Task: estimate the r²SCAN+D3(BJ) result for a N dopant on a S site (3-fold site) in monoclinic Ba2Cu5LaS6 in C2/m (1 of 12 replaced).
Answer: substitutional energy 3.1 eV